HSE06 run on Sn2Si3Se6 [C2, No. 5] finished: density of states within about 0.4 eV of the Fermi level = 0.165 states/eV per atom
r2SCAN run on Ag6TeSe6 [R-3m, No. 166] finished: density of states within about 0.4 eV of the Fermi level = 0.414 states/eV per atom